Calculated properties

r2SCAN shifted to the HSE06 gap gives Ca3N6Pu2Zn (C2/m) a computed energy difference ΔE (absorption onset minus band gap) of 0.01 eV, a direct optical absorption onset E_onset at 10 μm⁻¹ of 2.62 eV and a η_max of an ideal 0.5 μm thick solar cell (direct transitions only) of 10.7 %.
r2SCAN+U shifted to the HSE06 gap predicts that Co3Cr3Te2O16 (Cm) has a computed energy difference ΔE (absorption onset minus band gap) of 0.32 eV, an absorption coefficient at 589 nm from direct transitions of 8.7 per μm and a η_max of an ideal 0.5 μm thick solar cell (direct transitions only) of 22.9 %.
r2SCAN+U+rVV10 shifted to the HSE06 gap gives Br7Fe2Rb2 (P1) a computed energy difference ΔE (absorption onset minus band gap) of 0.02 eV, a direct optical absorption onset E_onset at 10 μm⁻¹ of 3.29 eV, an absorption coefficient at 589 nm from direct transitions of 0.11 per μm and a η_max of an ideal 0.5 μm thick solar cell (direct transitions only) of 18.4 %.
r2SCAN+U shifted to the HSE06 gap gives Co2Na3O6Pd (C2) a computed energy difference ΔE (absorption onset minus band gap) of 0.09 eV, a direct optical absorption onset E_onset at 10 μm⁻¹ of 2.69 eV, an absorption coefficient at 589 nm from direct transitions of 0.00 per μm and a η_max of an ideal 0.5 μm thick solar cell (direct transitions only) of 10.5 %.